r2SCAN+rVV10 run on MoCuS2 (space group P1) finished: volume = 15.8 Å³/atom
r2SCAN+rVV10 run on CrFe3As3 (space group P21/m) finished: volume = 14.6 Å³/atom
r²SCAN run on MgSrPF (space group P4/nmm) finished: volume = 19.8 Å³/atom
r²SCAN run on Ga3Mn3Mg4 (space group P63/mmc) finished: volume = 17.4 Å³/atom